Computed values

compound	symmetry	system	functional	remark	result
ordered BeI1.25Br0.75	P1, No. 1	pressure: 1.5 GPa	r2SCAN+D3(BJ)	-	effective mass of electrons 0.47 m0
ordered Mg0.2Hg0.8S	I-4, No. 82	uniaxial strain ε = -1.5% along [110]	DFT-r2SCAN	-	volume per atom 25.3 Å3/atom
HgIn2As2Br2	C2, No. 5	[001]–[010] shear strain: +3.38%	DFT-PBE	doubtful	reciprocal of the direction-averaged inverse hole effective mass 1.133 m0
BeMgO2	P3m1, No. 156	-	SevenNet-0 (machine-learned potential)	-	shear modulus (VRH average) 49.92 GPa; VRH Young's modulus 133.4 GPa; c11 195.6 GPa; c12 109.1 GPa; c13 83.97 GPa; c33 289.5 GPa